{"compound": "amorphous ternary oxide containing gallium and zinc in a mole ratio of 5 to 1", "system": "O atom (neighbours Ga at 1.75 Å (which has 4 O), Ga at 1.78 Å (4 O)), defect-free, quenched sample 5, 1 eV broadening, energy scale calibrated to ZnO's measured peak", "method": "r2SCAN with half a core hole", "remark": "such values missed their lab check; a learned potential made the glass", "onset of the O K-edge absorption (where the cross-section reaches 0.25 Mb) [eV]": 531.73, "centroid of the O K-edge absorption (over 528 to 548 eV) [eV]": 538.94, "peak energy of the O K-edge absorption (1st of 5 peaks) [eV]": 534.6, "peak energy of the O K-edge absorption (2nd of 5 peaks) [eV]": 536.7, "peak energy of the O K-edge absorption (3rd of 5 peaks) [eV]": 540.3, "peak energy of the O K-edge absorption (4th of 5 peaks) [eV]": 544.3}
{"compound": "amorphous ternary oxide containing indium and zinc in a mole ratio of 1 to 3", "system": "O atom (of a hydroxyl; neighbours Zn at 2.04 Å (which has 4 O), Zn at 2.05 Å (4 O), In at 2.21 Å (6 O); H at 1.005 Å; 1.01 Å from the defect) at interstitial H (charge +1; as a hydroxyl; nearest metals Zn at 2.3 Å, Zn at 2.4 Å, In at 2.7 Å, Zn at 2.9 Å and Zn at 3.2 Å), 1 eV broadening, energy scale calibrated to ZnO's measured peak", "method": "r2SCAN with a full core hole", "remark": "such values missed their lab check; a learned potential made the glass; includes a lasting rearrangement of the glass", "onset of the O K-edge absorption (where the cross-section reaches 0.25 Mb) [eV]": 533.42, "centroid of the O K-edge absorption (over 528 to 548 eV) [eV]": 539.70, "peak energy of the O K-edge absorption (1st of 3 peaks) [eV]": 537.7, "peak energy of the O K-edge absorption (2nd of 3 peaks) [eV]": 540.0, "peak energy of the O K-edge absorption (3rd of 3 peaks) [eV]": 547.2}
{"compound": "amorphous phase of In-Ga-Zn-O with 2:1:1 cation stoichiometry", "system": "O atom (neighbours Zn at 2.06 Å (which has 4 O), In at 2.16 Å (5 O), In at 2.20 Å (6 O), In at 2.22 Å (6 O)), defect-free, quenched sample 7, 1 eV broadening, energy scale calibrated to ZnO's measured peak", "method": "r2SCAN with half a core hole", "remark": "such values missed their lab check; a learned potential made the glass", "onset of the O K-edge absorption (where the cross-section reaches 0.25 Mb) [eV]": 531.07, "centroid of the O K-edge absorption (over 528 to 548 eV) [eV]": 538.34, "peak energy of the O K-edge absorption (1st of 3 peaks) [eV]": 533.6, "peak energy of the O K-edge absorption (2nd of 3 peaks) [eV]": 535.6, "peak energy of the O K-edge absorption (3rd of 3 peaks) [eV]": 538.9}
{"compound": "amorphous ternary oxide containing indium and gallium in a mole ratio of 2 to 1", "system": "O atom (neighbours Ga at 1.85 Å (which has 4 O), In at 2.14 Å (5 O), In at 2.32 Å (6 O), In at 2.33 Å (6 O)), defect-free, quenched sample 6, 1 eV broadening, energy scale calibrated to ZnO's measured peak", "method": "LAK with a full core hole on r2SCAN geometries", "remark": "such values missed their lab check; a learned potential made the glass", "onset of the O K-edge absorption (where the cross-section reaches 0.25 Mb) [eV]": 531.98, "centroid of the O K-edge absorption (over 528 to 548 eV) [eV]": 538.46, "peak energy of the O K-edge absorption (1st of 2 peaks) [eV]": 533.4, "peak energy of the O K-edge absorption (2nd of 2 peaks) [eV]": 538.8}
{"compound": "amorphous phase of In-Ga-Zn-O with 1:2:1 cation stoichiometry", "system": "O atom (neighbours Ga at 1.83 Å (which has 4 O), Ga at 1.90 Å (5 O), Zn at 1.92 Å (4 O)), defect-free, quenched sample 5, 1 eV broadening, energy scale calibrated to ZnO's measured peak", "method": "r2SCAN with half a core hole", "remark": "such values missed their lab check; a learned potential made the glass", "onset of the O K-edge absorption (where the cross-section reaches 0.25 Mb) [eV]": 532.56, "centroid of the O K-edge absorption (over 528 to 548 eV) [eV]": 539.40, "peak energy of the O K-edge absorption (1st of 2 peaks) [eV]": 538.5, "peak energy of the O K-edge absorption (2nd of 2 peaks) [eV]": 545.6}
{"compound": "amorphous In-Ga oxide (In:Ga = 3:1)", "system": "O atom (neighbours In at 2.13 Å (which has 6 O), In at 2.21 Å (6 O), In at 2.31 Å (6 O), In at 2.64 Å (7 O)), defect-free, quenched sample 8, 1 eV broadening, energy scale calibrated to ZnO's measured peak", "method": "r2SCAN with half a core hole", "remark": "such values missed their lab check; a learned potential made the glass", "onset of the O K-edge absorption (where the cross-section reaches 0.25 Mb) [eV]": 531.22, "centroid of the O K-edge absorption (over 528 to 548 eV) [eV]": 537.90, "peak energy of the O K-edge absorption (1st of 2 peaks) [eV]": 533.0, "peak energy of the O K-edge absorption (2nd of 2 peaks) [eV]": 537.0}
{"compound": "amorphous Ga-Zn oxide (Ga:Zn = 2:1)", "system": "O atom (neighbours Ga at 1.83 Å (which has 4 O), Ga at 1.87 Å (5 O), Zn at 1.95 Å (4 O)), defect-free, quenched sample 1, 1 eV broadening, energy scale calibrated to ZnO's measured peak", "method": "r2SCAN with a full core hole", "remark": "such values missed their lab check; a learned potential made the glass", "onset of the O K-edge absorption (where the cross-section reaches 0.25 Mb) [eV]": 532.74, "centroid of the O K-edge absorption (over 528 to 548 eV) [eV]": 538.55, "peak energy of the O K-edge absorption (1st of 2 peaks) [eV]": 534.9, "peak energy of the O K-edge absorption (2nd of 2 peaks) [eV]": 540.0}
{"compound": "amorphous ternary oxide containing gallium and zinc in a mole ratio of 1 to 1", "system": "O atom (neighbours Ga at 1.80 Å (which has 4 O), Zn at 1.94 Å (5 O), Zn at 1.96 Å (4 O)), defect-free, quenched sample 2, 1 eV broadening, energy scale calibrated to ZnO's measured peak", "method": "LAK with a full core hole on r2SCAN geometries", "remark": "such values missed their lab check; a learned potential made the glass", "onset of the O K-edge absorption (where the cross-section reaches 0.25 Mb) [eV]": 532.02, "centroid of the O K-edge absorption (over 528 to 548 eV) [eV]": 538.70, "peak energy of the O K-edge absorption (1st of 3 peaks) [eV]": 534.0, "peak energy of the O K-edge absorption (2nd of 3 peaks) [eV]": 539.8, "peak energy of the O K-edge absorption (3rd of 3 peaks) [eV]": 542.5}